Calculated properties

Compound & Space group & Case & Method & Remark & Result \\
\hline
AlCuIr & P3m1, no. 156 & - & PBEsol & - & formation enthalpy -0.20 eV per atom \\
HfO$_{8}$Zr$_{3}$ & P$\bar{4}$m2, no. 115 & - & rev-vdW-DF2 & doubtful & hole effective mass m$_{h}$* harmonically averaged over directions 1.661 m₀ \\
MoS$_{8}$W$_{3}$ & Imm2, no. 44 & biaxially strained by -1.6% in the (010) plane & PBE+D3(BJ) & doubtful & m$_{e}$* 0.48 m₀ \\
B$_{3}$GaN$_{2}$P$_{2}$ & Pmm2, no. 25 & - & r2SCAN & - & calculated E$_{gap}$ 0.82 eV \\
LaAsO4 & I41/amd & - & LDA & - & average volume per atom 14.5 Å3/atom \\
PtS$_{2}$ & - & nanosheet, at the lattice parameters of PtSe$_{2}$ & HSEsol & - & calculated E$_{g}$^dir 2.210 eV \\
C$_{3}$Pb$_{4}$Si & P3m1, no. 156 & pressure: 6 GPa & PBE & - & DOS within ~0.2 eV of E$_{F}$ 0.296 states/eV per atom \\
STe$_{2}$Zn$_{3}$ & C222, no. 21 & biaxially strained by +2.4% in the (001) plane & AM05 & - & average volume per atom 25.5 Å3/atom \\